Calculated properties

Calculations on MgCdCoAs2O8 (space group #1) with r2SCAN meta-GGA yield a largest local spin magnetic moment μ_spin of 2.691 μ_B. With r2SCAN+SOC, we obtain for RbUAuSe3(110) surface (space group #63) (7.9 Å thick) a largest local spin magnetic moment μ_spin of 2.073 μ_B. With r2SCAN+D4, we obtain for a neutral interstitial F atom in BaLaNO (space group #26) (supercell of 32 atoms) a largest local spin magnetic moment μ_spin of 0.133 μ_B. With DFT (PBEsol), we obtain for U2PN2(11-20) surface (space group #164) (5.6 Å thick) (remark: doubtful) a largest local spin magnetic moment μ_spin of 1.036 μ_B. Calculations on a Sb dopant on a Mo site in Na2CrMoO4 (space group #10) (1 of 4 replaced) with r2SCAN meta-GGA (remark: doubtful) yield a largest local spin magnetic moment μ_spin of 2.619 μ_B. Calculations on a (001) film of RaCrS2 (about 9 Å thick (on the ordered crystal's own axes)) with HSE06 hybrid DFT yield a largest local spin magnetic moment μ_spin of 3.406 μ_B. With rev-vdW-DF2, we obtain for NpOBr (space group #129) a largest local spin magnetic moment μ_spin of 3.904 μ_B. With N12, we obtain for M-type GdTaO4 (space group C2/c) a largest local spin magnetic moment μ_spin of 6.752 μ_B. With DFT-LDA, we obtain for PbFe2P4O14 (space group #2) (remark: not the ground state) a largest local spin magnetic moment μ_spin of 4.186 μ_B. With HSE06 hybrid DFT, we obtain for a (0001) film of Fe2Co3 (about 8 Å thick ({111} on the underlying cubic axes), with Ni for the outermost Co) a largest local spin magnetic moment μ_spin of 3.309 μ_B. With DFT (PBEsol), we obtain for Mn2ZrWO8 (space group #65) (remark: not the ground state) a largest local spin magnetic moment μ_spin of 3.304 μ_B. Calculations on Sr2CuOsO6 (space group I4/m) with r2SCAN meta-GGA yield a largest local spin magnetic moment μ_spin of 0.828 μ_B. With mBEEF, we obtain for GdTlTe2 (space group R-3m) a largest local spin magnetic moment μ_spin of 6.857 μ_B. With HSE06 hybrid DFT, we obtain for AgSnCrSe3(010) surface (space group #63) (14.4 Å thick) a largest local spin magnetic moment μ_spin of 3.138 μ_B. Calculations on MnPt3O6 (space group Cmmm) with AM05 (remark: not the ground state; doubtful: the moment doesn't fit the electron count, so bands are partly filled on this k-mesh) yield a largest local spin magnetic moment μ_spin of 4.444 μ_B. With DFT (PBEsol), we obtain for a Ba dopant on a Nb site in fergusonite YNbO4 (space group #15) (1 of 4 replaced) a largest local spin magnetic moment μ_spin of 0.637 μ_B. With N12, we obtain for Ra2IrNiO6 (space group #225) (remark: doubtful: the moment doesn't fit the electron count, so bands are partly filled on this k-mesh) a largest local spin magnetic moment μ_spin of 1.510 μ_B. With HSE12, we obtain for a Ta dopant on a Cr site (site 3 of 3) in Ba5Cr5O14 (space group #164) (1 of 5 replaced) (remark: not the ground state) a largest local spin magnetic moment μ_spin of 2.858 μ_B. With HSE06+D3(BJ), we obtain for an isolated sheet of VSn4Se10 (space group #12) (2 monolayers) (remark: doubtful: the cells may differ in a second way, such as a distortion that only some of them made, so their differences needn't come from the stated change) a largest local spin magnetic moment μ_spin of 1.435 μ_B. With HSE06+D3(BJ), we obtain for a sheet of AgP2VS6 (space group P2/c) (2 layers) (remark: not the ground state) a largest local spin magnetic moment μ_spin of 1.856 μ_B. Calculations on TiVO4 (space group #26) with DFT-LDA yield a largest local spin magnetic moment μ_spin of 1.081 μ_B. Calculations on CuZrF6(001) surface (space group #12) (8.3 Å thick) with r2SCAN+D3(BJ)-ATM yield a largest local spin magnetic moment μ_spin of 0.821 μ_B. With DFT (PBEsol), we obtain for a P dopant on an O site (2-fold site) in NaCdVO4 (space group #63) (1 of 16 replaced) (remark: doubtful: the result may have an error that comes from the set-up or the analysis) a largest local spin magnetic moment μ_spin of 0.421 μ_B. Calculations on Co2PtNi3Al6(100) surface (space group #10) (6.1 Å thick) with r2SCAN+rVV10 yield a largest local spin magnetic moment μ_spin of 1.248 μ_B. Calculations on FeF2(110) surface (space group #12) (12.0 Å thick) with WC (remark: not the ground state) yield a largest local spin magnetic moment μ_spin of 3.715 μ_B. Calculations on Cu3Au-type Ni3In with HSE06 hybrid DFT (remark: doubtful: the run may have ended in a false, metastable or unconverged electronic or spin state) yield a largest local spin magnetic moment μ_spin of 0.552 μ_B. With DFT (PBEsol), we obtain for the neutral O vacancy (site 1 of 3) in BeV2O6 (space group #5) (supercell of 36 atoms) (remark: doubtful: differences from other cells or methods may come from unequal k-meshes, smearings or other settings) a largest local spin magnetic moment μ_spin of 0.750 μ_B. Calculations on the (001) surface of ferropseudobrookite (FeTi2O5) (15.0 Å thick) with HISS yield a largest local spin magnetic moment μ_spin of 3.561 μ_B. With DFT (PBEsol), we obtain for a Hf dopant on a Lu site in Lu2Si2O7 (space group #12) (1 of 6 replaced) (remark: doubtful: differences from other cells or methods may come from unequal k-meshes, smearings or other settings) a largest local spin magnetic moment μ_spin of 0.263 μ_B. With HISS, we obtain for LaGd2Al3F18 (space group Immm) a largest local spin magnetic moment μ_spin of 6.913 μ_B. With r2SCAN meta-GGA, we obtain for neutral Co on the Li site in LiCo2O4 spinel (supercell of 28 atoms) a largest local spin magnetic moment μ_spin of 2.480 μ_B. With r2SCAN+rVV10, we obtain for HfCrFeAl (space group #216) a largest local spin magnetic moment μ_spin of 3.304 μ_B.